DFT results

FeKBr3 in Pnma
functional: r2SCAN+U
density: 3.94 g/cm³
energy above competing phases: -15 meV/atom

BaCu$_2$O$_3$ in Cmmm, orthorhombic
functional: r2SCAN meta-GGA
largest atomic moment: 0.50 μB
magnetisation: 0.00 T
lead of parallel spins over the best other order: -99 meV per magnetic atom

Th$_3$Pt$_3$Bi$_4$ in R3m, rhombohedral
functional: r2SCAN meta-GGA
formation energy: -0.78 eV/atom

BeB$_2$O$_4$ in Pna2$_1$, orthorhombic
functional: r2SCAN meta-GGA
volume: 7.0 Å³/atom

Y$_2$OsC$_2$ in Pnma, orthorhombic
functional: r2SCAN meta-GGA
formation energy: -0.50 eV/atom

TaVRe in I4mm, tetragonal
functional: r2SCAN meta-GGA
computed band gap: 0.00 eV

Na3(BF4)I2 in P21
functional: DFT (PBE)
formation energy: -2.26 eV/atom

SrLaCoMnO6 in Cm
functional: r2SCAN+U
magnetic moment: 0.00 μB/atom

manganese telluride (MnTe) in P4/nmm, tetragonal
functional: r2SCAN+rVV10
formation energy: -0.57 eV/atom
observed: MnTe (P63/mmc): formation enthalpy = -0.577 eV/atom (298 K, calorimetry)

HfVI$_6$ in P$\bar{3}$1m, trigonal
functional: r2SCAN+rVV10
density: 5.52 g/cm³
energy above competing phases: -10 meV/atom
cohesive energy: 3.51 eV/atom

K$_2$ZnAs$_2$ in C2/c, monoclinic
functional: HSEsol
formation energy: -0.42 eV/atom

rubidium indium pyrophosphate (RbInP$_2$O$_7$) in P2$_1$/c, monoclinic
functional: an optimally tuned hybrid (PBE-based, with a spin-orbit correction)
computed excess of the least direct gap over the band gap, by the optimally tuned hybrid: 0.05 eV

Sr$_3$Pb$_4$Te$_7$ in R3, rhombohedral
functional: HSE06 hybrid DFT
computed band gap: 2.18 eV

Ti$_3$GaB$_2$ in Pmmm, orthorhombic
functional: r2SCAN meta-GGA
magnetic moment: 0.05 μB/atom

Mn$_5$Fe$_2$Se$_8$ in P$\bar{4}$2m, tetragonal
functional: r2SCAN meta-GGA
formation energy: -0.72 eV/atom

KNaThF$_6$ in P$\bar{3}$, trigonal
functional: r2SCAN+rVV10
bulk modulus: 49 GPa

TlAuS$_2$ in Cmcm, orthorhombic, non-spin-polarized
functional: r2SCAN+rVV10
formation energy: -0.14 eV/atom

Li3Ir in Fm-3m
functional: r2SCAN meta-GGA
density: 6.80 g/cm³
cohesive energy: 2.89 eV/atom
states at Fermi level: 0.16 per eV per atom

CsCaSbSe$_4$ in P2$_1$, monoclinic
functional: r2SCAN meta-GGA
volume: 34.6 Å³/atom

RuInGa2 in P42/mnm
functional: r2SCAN meta-GGA
formation energy: -0.29 eV/atom

Cs2SrBr2Cl2 in I4/mmm
functional: HSEsol
volume: 40.1 Å³/atom

Rb$_3$LuBr$_6$ in R3, rhombohedral
functional: r2SCAN0
computed least direct gap: 6.71 eV
density: 3.73 g/cm³
energy above competing phases: -7 meV/atom

MgGa$_2$Te$_2$Cl$_2$ in P3m1, trigonal
functional: r2SCAN+rVV10
volume: 27.3 Å³/atom

Bi$_2$Ta$_3$Te$_5$ in I$\bar{4}$3m, cubic
functional: HSE06 hybrid DFT
computed band gap: 0.71 eV